## Pb2ZrTiO6 (space group P4mm)
DFT-PBEsol results
volume: 13.4 Å³ per atom

## NiAl₇ (space group P6̄m2)
PET-OMat-S (machine-learned potential) results
volume: 15.5 Å³ per atom

## Zn₂TeS (space group P4̄m2)
DFT-r2SCAN results
volume: 23.8 Å³ per atom

## Ti₂TaMoC₄ (space group Cm)
PET-OMAD-S (machine-learned potential) results
volume: 10.2 Å³ per atom

## HfTiO4 (space group I-4m2)
optB88-vdW results
volume: 12.9 Å³ per atom

## AlInGa₆P₂As₆ (space group Cm)
GFN1-xTB (tight binding) results
volume: 23.4 Å³ per atom

## Sc₃In₃Y₂N₈ (space group Pm)
PET-OMat-S (machine-learned potential) results
volume: 12.9 Å³ per atom

## SnSi₂GeO₈ (space group P1̄)
rigid-ion Morse (force field) results
volume: 9.5 Å³ per atom